{"formula": "hexagonal La2O3", "sg": "P-3m1", "case": "Ge_La-O_i pair, lowest-energy structure taken separately for each charge", "xc": "DFT-HSE06", "remark": "the pair may not be bound; the supercell may bias an open shell's anisotropy; not checked against measurements", "ε(+2/+1) − E_VBM at ΔV/V = -1.5% (hydrostatic) [eV]": 0.735, "ε(+2/+1) − E_VBM at ΔV/V = +1.5% (hydrostatic) [eV]": 0.979, "defect level E(+2/+1) − Ev, (001) biaxial strain of -2% [eV]": 0.737, "defect level E(+2/+1) − Ev, (001) biaxial strain of +2% [eV]": 0.938, "CTL (+2/+1) from the valence band edge at -1% strain, [100] uniaxial loading, most favourable orientation [eV]": 0.814, "CTL (+2/+1) from the valence band edge at +1% strain, [100] uniaxial loading, most favourable orientation [eV]": 0.832}
{"formula": "4H-SiC", "sg": "P6_3mc", "case": "Nb_Si, lowest-energy structure taken separately for each charge", "xc": "DFT-HSE06", "remark": "not checked against measurements", "ε(+1/0) − E_VBM at ΔV/V = -1.5% (hydrostatic) [eV]": 2.118, "ε(+1/0) − E_VBM at ΔV/V = +1.5% (hydrostatic) [eV]": 2.055, "defect level E(+1/0) − Ev, (001) biaxial strain of -2% [eV]": 2.119, "defect level E(+1/0) − Ev, (001) biaxial strain of +2% [eV]": 1.896, "CTL (+1/0) from the valence band edge at -1% strain, [100] uniaxial loading, most favourable orientation [eV]": 2.017, "CTL (+1/0) from the valence band edge at +1% strain, [100] uniaxial loading, most favourable orientation [eV]": 2.012}
{"formula": "diamond cubic Si", "case": "Bi_Si-V_Si pair, lowest-energy structure taken separately for each charge", "xc": "DFT-HSE06", "remark": "the spin is unsure", "ε(0/-1) − E_VBM at ΔV/V = -1.5% (hydrostatic) [eV]": 0.717, "ε(0/-1) − E_VBM at ΔV/V = +1.5% (hydrostatic) [eV]": 0.787, "(0/-1) transition level above the valence band maximum under +2% biaxial (001) in-plane strain, for the lowest-energy orientation [eV]": 0.659, "CTL (0/-1) from the valence band edge at -1% strain, [110] uniaxial loading, most favourable orientation [eV]": 0.668, "CTL (0/-1) from the valence band edge at +1% strain, [110] uniaxial loading, most favourable orientation [eV]": 0.743}
{"formula": "w-AlN", "case": "Be_Al-Zr_Al pair, lowest-energy structure taken separately for each charge", "xc": "DFT-HSE06", "remark": "not checked against measurements", "ε(0/-1) − E_VBM at ΔV/V = -1.5% (hydrostatic) [eV]": 5.035, "ε(0/-1) − E_VBM at ΔV/V = +1.5% (hydrostatic) [eV]": 4.962, "defect level E(0/-1) − Ev, (001) biaxial strain of -2% [eV]": 5.278, "defect level E(0/-1) − Ev, (001) biaxial strain of +2% [eV]": 4.723, "CTL (0/-1) from the valence band edge at -1% strain, [100] uniaxial loading, most favourable orientation [eV]": 5.027, "CTL (0/-1) from the valence band edge at +1% strain, [100] uniaxial loading, most favourable orientation [eV]": 4.933}